Computed values

Q: What does r2SCAN+D3(BJ)-ATM give for Sn2GeS3Se3 (P3m1)?
A: The mh* (harmonic average over directions) is 0.630 m_0.

Task: estimate the DFT-LDA result for rhombohedral YScIn2N4 (R3m).
Answer: mh* (harmonic average over directions) 0.419 m_0

Q: What does HSE06 hybrid DFT give for orthorhombic TiMo3 (Cmcm)?
A: The average DOS within approximately ±0.2 eV of the Fermi level is 0.682 states/eV per atom.

Task: estimate the SevenNet-0 (machine-learned potential) result for tetragonal TaTi3C2N2 (P4/mmm) (remark: without LO-TO splitting).
Answer: highest-frequency Γ mode without LO–TO splitting 562 cm-1